With HSE, we obtain for the Li1 O2 Ta1(11-20) surface (P6_3/mmc) (4.3 Å film) a theoretical bandgap energy of 0.3 eV.
Calculations on I1 Li1 Ni2 O6 (R3) with GGA-PBEsol yield a lattice parameter a of 5.077 Å and a lattice constant c of 13.83 Å.
Experiment gives Co2 Ge1 Mn1 (Fm-3m) a saturation moment per atom of 1.27 μB (magnetisation measurement). Calculations on Co2 Ge1 Mn1 (I4/mmm) with rev-vdW-DF2 yield a magnetization M of 1.2 μ_B/atom.
Calculations on Au2 S4 Sn1 Sr1 (I222) with GGA-PBEsol (remark: doubtful) yield an ε_∞ (isotropic average) of 7.458 and a n_avg (long-wavelength limit, mean over directions) of 2.731.
With HSE, we obtain for the (100) surface of Sc2Zn2Sn (P4/mbm) (13.6 Å film) a theoretical bandgap energy of 0.0 eV.
Calculations on the Au1 Cu2(110) surface (I4/mmm) (4.3 Å film) with N12 yield a D(E) averaged from about 0.2 eV below to about 0.2 eV above E_F of 0.329 states/eV per atom.
With EAM (force field), we obtain for Fe2Ni5 (C2/m) a minimum optical phonon frequency ω_min at the Γ point (imaginary modes negative) of 158.2 1/cm.
In experiments on undoped Cu2ZnGeSe4 (phase not stated), the band gap is 1.63 eV (direct). With HSE, we obtain for a Mg_Zn center in stannite copper zinc germanium selenide (1 in 4) (remark: doubtful) a theoretical maximum bandgap in the neighbourhood of the Fermi energy of 0.912 eV.
Calculations on Cu2InGaSe4 (I-4) with PBEsol+D3(BJ) (remark: doubtful: it includes the strain energy of another functional's geometry) yield an excess enthalpy over a mechanical mixture of I-42m CuInSe2 and I-42m CuGaSe2 of -6.282 meV/atom.
With PBEsol+DMFT, we obtain for Co1 Cu2 Ni2 (C2) a theoretical bandgap energy of 0.0 eV.
With LDA, we obtain for a sheet of Pt1 S2 Se2 Sn1 (C2/m) (1 layer) (remark: doubtful) an ionisation energy of 5.8 eV.
With r²SCAN, we obtain for a neutral V_Mo center (site 4 of 5) in Mo8 Pt3 W1 (P2/m) (24-atom cell, from the pure elements) a ΔE_f of 2.5 eV.
With GGA-PBEsol, we obtain for the In1 Pd3(311) surface (Pm-3m) (4.8 Å film) a D(E) averaged from about 0.2 eV below to about 0.2 eV above E_F of 0.658 states/eV per atom.
With r²SCAN, we obtain for Al2NP (Pmn21) a lattice parameter a of 3.428 Å, a unit-cell parameter b of 6.178 Å and a lattice constant c of 5.537 Å.
Calculations on Rb5AuO2Te (P4/mmm) with MACE-MPA-0 (machine-learned potential) yield a formation energy from the elements of -1.1 eV per atom.
With GGA-PBEsol, we obtain for MnFe3Co (Imm2) (remark: doubtful; without LO-TO splitting) a highest Γ-point phonon frequency of 268 1/cm.
Calculations on the Ag3 Cu1(100) surface (P4/nmm) (5.7 Å film) with r²SCAN yield a D(E) averaged from about 0.2 eV below to about 0.2 eV above E_F of 0.276 states/eV per atom.
Calculations on B4 In1 N4 P1 (R3m) with r²SCAN yield a formation energy from the elements of -0.2 eV per atom.
Calculations on Ba2 Sb4 Sn2 Sr1 (C2/m) with GGA-PBEsol (remark: without LO-TO splitting) yield a highest Γ-point phonon frequency of 133 1/cm.
With HSE, we obtain for a Ni_Pt center in Co1 Pt3 (Pm-3m) (1 in 24) (remark: doubtful) a net spin magnetic moment per cell of 25.52 μB.
Calculations on Hf1 Li2 Na2 O4 (C2/m) with GGA-PBEsol yield a bulk modulus B of 74 GPa.
Calculations on the Ni1 Rb2 Sb2(100) surface (Cmcm) (14.7 Å film) with vdW-DF3-opt1 (remark: doubtful: the gap is so narrow that the bands may be crossed or inverted) yield a theoretical bandgap energy of 0.1 eV.
With PET-MAD-S 1.6 (machine-learned potential), we obtain for Ga1 N4 Sc3 (C2/c) a formation energy from the elements of -1.7 eV per atom.
As measured, bulk WB (I41/amd) has a band gap of 0 eV (a metal, no gap). With HSEsol, we obtain for the α-tungsten monoboride(100) surface (I4_1/amd) (7.8 Å film) a theoretical bandgap energy of 0.0 eV.